First-principles data

Calculations on BrCl<sub>3</sub>HgK<sub>2</sub> (space group Cm, No. 8) with HSE06 (remark: doubtful: it includes the strain energy of another functional's geometry) yield a mixing enthalpy with respect to C2/m K<sub>2</sub>HgCl<sub>4</sub> and C2/m K<sub>2</sub>HgBr<sub>4</sub> of 1.107 meV atom⁻¹.

Calculations on Br<sub>3</sub>ClHgK<sub>2</sub> (space group Cm, No. 8) with PBEsol (remark: doubtful: the cell and its end members may not have kept one structure) yield a mixing enthalpy with respect to C2/m K<sub>2</sub>HgCl<sub>4</sub> and C2/m K<sub>2</sub>HgBr<sub>4</sub> of 2.888 meV atom⁻¹.